Calculated properties

PBEsol gives ordered PtGe₀.₅Si₀.₅ (Pmn2₁, #31) an a of 3.616 angstrom, a b of 5.728 angstrom and a lattice parameter c of 6.001 angstrom. PBEsol predicts that Sb substituting for Sn in Sn3Ge3N8 (P-6) (1 in 6) has an a of 8.407 angstrom, a lattice parameter c of 3.257 angstrom, an average of the 4 shortest interatomic distances from the doping site of 2.029 angstrom and a ΔV_atom/V_atom of 0.712 %. PBE predicts that Sc3InN4 (P4/mmm) (under -2.4% of biaxial strain in the (001) plane) has an a of 4.462 angstrom and a lattice parameter c of 4.652 angstrom. PBEsol predicts that RuCo₂NiSi₈ (P4/mmm, #123) has an a of 5.358 angstrom and a lattice parameter c of 5.507 angstrom. PBE gives the point defect Li_Zn in ordered Mg₀.₅Zn₀.₅O (P3m1, #156) (biaxial ε_∥ = +0.8% on (0001), doping level 1/9) an a of 3.326 angstrom, a lattice parameter c of 5.133 angstrom, an average of the 4 shortest interatomic distances from the doping site of 2.032 angstrom and a ΔV_atom/V_atom of -0.595 %. PBEsol gives the point defect P_As in tetragonal BaNi₂As₂ (10% P-doped) an a of 4.077 angstrom, a lattice parameter c of 11.52 angstrom, an average of the 4 shortest interatomic distances from the doping site of 2.191 angstrom and a ΔV_atom/V_atom of -0.764 %. PBEsol predicts that Li₂Nb₂N₃F₃ (C2, #5) has an a of 9.282 angstrom, a b of 5.327 angstrom, a lattice parameter c of 5.671 angstrom, a D_calc of 4.264 g cm⁻³, a ⟨d_NN⟩ of 1.894 angstrom and a conventional unit cell angle β of 123.9 deg. PBE predicts that a (001) thin film of germania (approximately 9 Å thick) has an a of 7.203 angstrom, a b of 7.203 angstrom, a ⟨d_NN⟩ of 1.751 angstrom and a distance between the outermost atomic planes of 8.708 angstrom.